DFT results

Task: estimate the PBEsol result for In2AlBO6 [R32, #155] (remark: doubtful: it includes the strain energy of another functional's geometry).
Answer: energy of mixing from InBO3 and InAlO3 in the R-3c structure 70.06 meV/atom